At the WC level, LiAgCu16 [C2/m] shows a D(E) averaged from about 0.4 eV below to about 0.4 eV above EF of 0.289 states/eV per atom.
At the PET-OMat-S (machine-learned potential) level, Ni8CrIn7 [#227] (large pair separation) shows a defect pairing energy (negative when pairing is favourable) of -0.049 eV.
According to DFT-PBEsol, Ru2Ir2Co [#160] has a second-order elastic constant C13 of 150.6 GPa, a second-order elastic constant C33 of 652.1 GPa, a second-order elastic constant C44 of 183.2 GPa, a largest local spin magnetic moment μ_spin of 1.408 μ_B, a Hill-averaged Poisson ratio of 0.237 and a polycrystalline longitudinal elastic wave velocity vl of 6.114 km s⁻¹.
At the r2SCAN+SOC level, WSnS3Se(110) [#44] (film thickness 5.1 Å) shows a work function Φ of 5.24 eV.
At the PET-OMat-S (machine-learned potential) level, neutral Ga on the Al site in ordered Ga0.8Al0.2As [#119] (50-atom simulation cell, with respect to the elemental phases) shows an E_f of 0.30 eV.
At the DFT-r2SCAN level, Rh substituting for Pd (next to 6 Cu and 8 Pd) in Pd7Cu4Ga [#164] (1 of 21 replaced) shows an a of 4.265 Å, a lattice parameter c of 10.43 Å, a doped-site bond distance d_avg, averaged over the 14 nearest neighbours of 2.774 Å and a change in average atomic volume of -0.226 %.
At the HSE03 level, Cu substituting for Si in Mn2Ni3Si [P63/mmc] (1 in 6) shows a D(E) averaged from about 0.4 eV below to about 0.4 eV above EF of 0.362 states/eV per atom, a spin polarization near the Fermi level of -10.20 %, a total spin magnetic moment of the cell of 56.8 μ_B and a largest local spin magnetic moment μ_spin of 4.256 μ_B.
According to r2SCAN+SOC, Au2In2Bi [#36] (remark: doubtful: it includes the strain energy of another functional's geometry) has a formation energy of -0.13 eV/atom.
At the r2SCAN+D3(BJ) level, a sheet of WMo4Se10 [Cm] (1 layer) shows a cleavage energy Ecl of 0.45 J/m2.
According to DFT-r2SCAN, OsAlO4 [#14] has an a of 5.331 Å, a b of 4.489 Å, a lattice parameter c of 5.379 Å, a volumetric mass density of 7.875 g cm⁻³, a mean nearest-neighbour distance of 1.902 Å and a β angle of the conventional unit cell of 112.9 degrees.
At the r2SCAN+rVV10 level, Ti3Ni5 [#123] shows a D(E) averaged from about 0.2 eV below to about 0.2 eV above EF of 0.580 states/eV per atom.
At the r2SCAN+D3(BJ) level, K2CuBrCl6 [#139] shows a computed electronic band gap of 0.70 eV.